| compound | space group | case | functional | theoretical band gap [eV] |
|---|---|---|---|---|
| TiHf<sub>2</sub>O<sub>6</sub> | P2<sub>1</sub>/c, no. 14 | spin-unpolarized | HSE06 hybrid DFT | 4.28 |
| TlCuHfTe3 | Cmcm | - | HSE06 hybrid DFT | 0.48 |